Simulation summary

1. BaAuAl6 [P4/mmm], neutral Ba-on-Al antisite (5-fold site), 32-atom cell, from the pure elements: WC (remark: doubtful: it includes the strain energy of another functional's geometry) E_f 1.36 eV
2. Sr₂InTaO₆ [C2/m, monoclinic], Liᵢ⁰, 30 atoms per supercell, pure elements as reference: PET-OMat-S (machine-learned potential) E_f 0.85 eV
3. YCoBN [P4/nmm, tetragonal], V_Y⁰, 32 atoms per supercell, pure elements as reference: DFT (r2SCAN) E_f 5.81 eV
4. Cd₂Hg₂ZnS₅ [Cm, monoclinic], Cd_Hg⁰ (site 1 of 2), 50 atoms per supercell, pure elements as reference: SCAN+rVV10 (remark: doubtful: it includes the strain energy of another functional's geometry) E_f -1.18 eV
5. Y₂ScGaN₄ [C2/m, monoclinic], V_Y⁰, 32 atoms per supercell, pure elements as reference: hybrid DFT (HSE06) (remark: doubtful: it includes the strain energy of another functional's geometry) E_f 8.91 eV
6. MgBiO₃ [R3̄, rhombohedral], Liᵢ⁰, 70 atoms per supercell, pure elements as reference: r2SCAN+D3(BJ)-ATM (remark: doubtful: this method may have relaxed the cell to another structure than the given one) E_f -2.28 eV
7. InGa₃Al₃Sb₇ [Imm2, orthorhombic], Al_Ga⁰ (site 2 of 3), 28 atoms per supercell, pure elements as reference: PET-OMAD-S (machine-learned potential) E_f 0.02 eV
8. SrW₄O₁₂ [Im3̄m, cubic], V_O⁰, 34 atoms per supercell, pure elements as reference: DFT (PBEsol) E_f 5.53 eV
9. anti-PbCl2-type cesium sulfide, V_Cs⁰ (4-fold site), 48-atom simulation cell, Cs-rich chemical potentials: r2SCAN+SOC (remark: doubtful: it includes the strain energy of another functional's geometry) E_f 2.62 eV
10. Sr₂Au₃Bi [Fmmm, orthorhombic], Auᵢ⁰, 36 atoms per supercell, pure elements as reference: r2SCAN+D3(BJ)-ATM E_f 0.88 eV
11. In₃Ga₅P₂As₆ [P1, triclinic], V_P⁰ (site 2 of 2), 32 atoms per supercell, pure elements as reference: r2SCAN+SOC (remark: doubtful: it includes the strain energy of another functional's geometry) E_f 2.92 eV
12. Ti₆CuZn [P4/mmm, tetragonal], V_Ti⁰ (next to 2 Cu, 8 Ti and 2 Zn), 32 atoms per supercell, pure elements as reference: DFT (PBEsol) E_f 1.89 eV